| Crystal | Space group | Theory | Remark | K_0 [GPa] |
|---|---|---|---|---|
| MnRe5Cd2Ge4 | Cmmm | DFT (r2SCAN) | not the ground state | 166 |